Formula; Symmetry; System; Functional; Remark; Result
CaHfSe₃; Pnma; -; r²SCANh; -; "calculated minimum vertical gap between the valence and conduction bands 1.86 eV; calculated energy gap including spin-orbit interaction 1.70 eV; ρ_calc 6.08 g/cm^3; signed distance to the hull of all other phases (positive above) 72 meV per atom"
SrCoO₂; Pca2₁; -; HSE06; -; calculated minimum vertical gap between the valence and conduction bands 2.87 eV
SrSiF₆ (strontium hexafluorosilicate); R3̄m; -; PBE0; -; "calculated minimum vertical gap between the valence and conduction bands 10.71 eV; ρ_calc 4.00 g/cm^3"
Mn2Ir3Al3; P4/mmm; (101) surface; r2SCAN; -; electron work function 4.57 eV
Ca₅CAs₂; C2/m; -; r2SCAN; the magnetic order is undecided; magnetization M 0.01 μ_B/atom
Mn₃Zn₂Ge₅; Cmcm; -; r2SCAN; -; average volume per atom 17.1 Å³ per atom
NiRhAl2; P4/mmm; (103) surface, no spin; r2SCAN; -; electron work function 4.54 eV
Ni₂GaAlS₅; Pmma; -; r²SCAN+rVV10; -; "ρ_calc 3.82 g/cm^3; signed distance to the hull of all other phases (positive above) 8 meV per atom; cohesive energy of the solid 4.36 eV atom⁻¹"